C at a vacancy trap on the Ti sublattice of TiN (titanium nitride) (Fm-3m) (C with 1 N in its coordination shell, host N pushed out of the lattice sites) was studied in r2SCAN, where its energy quantum of the softest of the three localised carbon vibrations with the host held fixed equals 79 meV, its second-lowest of the three local vibrational mode energies of C (host atoms fixed) equals 79 meV and its highest vibrational mode energy ħω of C (host atoms fixed) equals 151 meV. C trapped at a vacancy in Au (Fm-3m) (C next to 5 Au) was studied in r2SCAN, where its energy quantum of the softest of the three localised carbon vibrations with the host held fixed equals 55 meV, its second-lowest of the three local vibrational mode energies of C (host atoms fixed) equals 55 meV and its highest vibrational mode energy ħω of C (host atoms fixed) equals 57 meV. C at an interstitial site in TiSi2 (titanium disilicide) (Cmcm) (lowest-energy site, C coordinated by 3 Si and 2 Ti) was studied in r2SCAN, where its energy quantum of the softest of the three localised carbon vibrations with the host held fixed equals 61 meV, its second-lowest of the three local vibrational mode energies of C (host atoms fixed) equals 85 meV and its highest vibrational mode energy ħω of C (host atoms fixed) equals 94 meV. C trapped at a vacancy of Co in CoTi (Pm-3m) (C next to 2 Co and 4 Ti) was studied in r2SCAN (remark: run without spin, though r2SCAN and PBEsol would make the crystal ferromagnetic), where its energy quantum of the softest of the three localised carbon vibrations with the host held fixed equals 75 meV, its second-lowest of the three local vibrational mode energies of C (host atoms fixed) equals 76 meV and its highest vibrational mode energy ħω of C (host atoms fixed) equals 87 meV.